Calculated properties

Task: estimate the r²SCAN+rVV10 result for Si on Mo's site in 2H-MoTe2 (P63/mmc) (remark: this charge state isn't settled).
Answer: Bader charge of the Si atom in charge state +1 0.41 e

Task: estimate the r²SCAN+rVV10 result for the reaction BH2* → BH* + H* (decomposition of an adsorbed fragment; the group's H moves to a surface Si atom that is three or more bonds from its site, and its B atom bonds to a surface Ge atom that is bonded to its site) at the two atoms of one dimer (Ge-BH2 and Ge-H) on otherwise clean Si(001)-2×1 (2.36 nm² cell) (remark: a state with two lone dangling bonds may have a lower, spin-polarized form; the surface rearranged as it relaxed).
Answer: change in zero-point energy on reaction -0.03 eV